DFT results

The reaction [C4H7O2]* + Hf(NMe2)4 → NMe2* + [C4H7O2]Hf(NMe2)3* (Hf(NMe2)4 = tetrakis(dimethylamido)hafnium) at a full inhibitor layer of butanoic acid (bound by nPrCOOH + OH* → C4H7O2* + H2O; 5.0 per nm²) on a-HfO2 slab with 6.7 surface OH per nm² (1.19 nm² cell, gas at 10 Pa) was studied in transition-state theory on optB88-vdW//r²SCAN+rVV10 (remark: not checked against measurements; from a constrained structure, not a true saddle; one patch of a glass that a learned potential made; the final products' energy is unknown; with estimated vibrations), where its log10 of the net rate per site in s⁻¹ at 150 °C, ignoring competing reactions equals -38.2, its log10 of the net rate per site in s⁻¹ at 250 °C, ignoring competing reactions equals -32.4 and its log10 of the net rate per site in s⁻¹ at 350 °C, ignoring competing reactions equals -28.4.
Within transition-state theory on r²SCAN+rVV10, the reaction HfCp(NMe2)3 → C11H22HfN3* + H* (by C-H scission; HfCp(NMe2)3 = (cyclopentadienyl)tris(dimethylamido)hafnium) at a full inhibitor layer of butanethiol (bound by BuSH → C4H9S* + ½ H2; 6.1 per nm²), less one molecule per cell, on bare W(110) (1.48 nm² cell, gas at 10 Pa) (remark: not checked against measurements; from a constrained structure, not a true saddle; the final products' energy is unknown; the reference layer relaxed to a lower form; with estimated vibrations) is found to have a log10 of the net rate per site in s⁻¹ at 150 °C, ignoring competing reactions of -58.2, a log10 of the net rate per site in s⁻¹ at 250 °C, ignoring competing reactions of -48.4 and a log10 of the net rate per site in s⁻¹ at 350 °C, ignoring competing reactions of -41.8.